Simulation summary

We ran r2SCAN+rVV10 on Pca2₁ HfO2 (clamped to the polar phase's (011) plane at -2% biaxial strain, in its own lowest orientation) and found that its mean qB(Hf) is 2.73 e and its mean qB(O) is -1.36 e.